DFT results

Within rigid-ion Morse (force field), ordered Sn0.25Ge0.5Si0.25O2 (C2/m, #12) is found to have a V/N of 9.7 Å³ per atom.

ordered Ga0.5Al0.5N (P3m1, #156) (P3m1-ordered, unlike-pair fraction 38%) was studied in r²SCAN (remark: doubtful: it includes the strain energy of another functional's geometry), where its total energy with respect to the P3m1 configuration with 25% unlike-atom pairs equals -0.152 meV per atom.

ordered InGa0.5Al0.5O3 (P-6m2, #187) (+1% biaxial (0001) strain at constant perpendicular cell length) was studied in GW (G0W0@PBE), where its calculated smallest valence-to-conduction band gap at the same k-point equals 3.514 eV.

Within PBE+D3, CuSe (P4/nmm, #129) (+2.4% biaxial (001) strain at constant perpendicular cell length) is found to have a calculated VBM–CBM gap of 0.00 eV.